First-principles data

[HSE] zinc-blende AlP in F-43m, Ru on Al's site: nearest-neighbour Ru–P distance, charge state +1 = 2.28 Å, magnitude of the Ru displacement from its lattice site for defect charge +1 = 0.05 Å, nearest-neighbour Ru–P distance, charge state 0 = 2.29 Å, magnitude of the Ru displacement from its lattice site for defect charge 0 = 0.08 Å, nearest-neighbour Ru–P distance, charge state -1 = 2.30 Å, magnitude of the Ru displacement from its lattice site for defect charge -1 = 0.03 Å